Sn3GeO5 (P21, monoclinic), Li in an interstitial position by the study of a defect (r2SCAN, against HSE06's band edges) → E_f(defect) at E_F = (E_V + E_C)/2 for the most favorable chemical potentials 1.32 eV, formation energy of the interstitial with the Fermi level at midgap, referenced to the pure element -0.86 eV
cubic perovskite strontium metasilicate, Cr-on-Si substitution by the study of a defect (r2SCAN, against HSE06's band edges) → E_f(defect) at E_F = (E_V + E_C)/2 for the most favorable chemical potentials -1.58 eV
CaMg2As2 (P-3m1, trigonal), Li-on-Mg substitution by the study of a defect (r2SCAN, against HSE06's band edges) → E_f(defect) at E_F = (E_V + E_C)/2 for the most favorable chemical potentials -0.30 eV
Mg2SnGeP4 (I-4, tetragonal), Cr-on-Ge substitution by the study of a defect (r2SCAN, against HSE06's band edges) → E_f(defect) at E_F = (E_V + E_C)/2 for the most favorable chemical potentials 1.58 eV, defect formation energy at mid-gap on the lowest-energy site under the most favorable growth conditions 1.58 eV
CdI2-type SiS2 (P-3m1), interstitial O by the study of a defect (r2SCAN+rVV10, against HSE06's band edges) → E_f(defect) at E_F = (E_V + E_C)/2 for the most favorable chemical potentials 2.41 eV, formation energy of the interstitial with the Fermi level at midgap, referenced to the pure element -1.19 eV
La3Ga5O12 (lanthanum gallium garnet) (Ia-3d, cubic), Zn in an interstitial position by the study of a defect (r2SCAN, against HSE06's band edges, with one trapped carrier's self-interaction removed) → E_f(defect) at E_F = (E_V + E_C)/2 for the most favorable chemical potentials 1.06 eV, formation energy of the interstitial with the Fermi level at midgap, referenced to the pure element 0.80 eV
MgZn2Se3 (Cc, monoclinic), Li-on-Mg substitution by the study of a defect (r2SCAN, against HSE06's band edges, with one trapped carrier's self-interaction removed) → E_f(defect) at E_F = (E_V + E_C)/2 for the most favorable chemical potentials 0.03 eV
InAlN2 (Pna21, orthorhombic), Li in an interstitial position by the study of a defect (r2SCAN, against HSE06's band edges) → E_f(defect) at E_F = (E_V + E_C)/2 for the most favorable chemical potentials 0.55 eV, formation energy of the interstitial with the Fermi level at midgap, referenced to the pure element -0.39 eV
C (Fd-3m), Ga on C's site by the study of a defect (r2SCAN, against HSE06's band edges) → E_f(defect) at E_F = (E_V + E_C)/2 for the most favorable chemical potentials 7.34 eV
orthorhombic potassium aluminate, Be-on-Al substitution by the study of a defect (r2SCAN, against HSE06's band edges, with one trapped carrier's self-interaction removed) → E_f(defect) at E_F = (E_V + E_C)/2 for the most favorable chemical potentials 0.31 eV
Pb8Zr5Ti3O24 (Pm, monoclinic), Cu-on-Zr substitution by the study of a defect (r2SCAN, against HSE06's band edges) → E_f(defect) at E_F = (E_V + E_C)/2 for the most favorable chemical potentials 0.21 eV
NiAs-type BaO (P63/mmc), interstitial H by the study of a defect (r2SCAN, against HSE06's band edges) → E_f(defect) at E_F = (E_V + E_C)/2 for the most favorable chemical potentials 0.58 eV
SnGe2O6 (C2/c), interstitial O by the study of a defect (r2SCAN, against HSE06's band edges) → E_f(defect) at E_F = (E_V + E_C)/2 for the most favorable chemical potentials 3.05 eV, formation energy of the interstitial with the Fermi level at midgap, referenced to the pure element 1.95 eV
pyrophyllite dehydroxylate (Al2Si4O11), Cl in an interstitial position by the study of a defect (r2SCAN+rVV10, against HSE06's band edges) → E_f(defect) at E_F = (E_V + E_C)/2 for the most favorable chemical potentials 0.71 eV, formation energy of the interstitial with the Fermi level at midgap, referenced to the pure element -0.49 eV
diindium pentatelluride(I) (Cc, monoclinic), H in an interstitial position by the study of a defect (r2SCAN+rVV10, against HSE06's band edges) → E_f(defect) at E_F = (E_V + E_C)/2 for the most favorable chemical potentials 1.48 eV
Mg2SnGeN4 (Pmn21, orthorhombic), K in an interstitial position by the study of a defect (r2SCAN, against HSE06's band edges) → E_f(defect) at E_F = (E_V + E_C)/2 for the most favorable chemical potentials 5.52 eV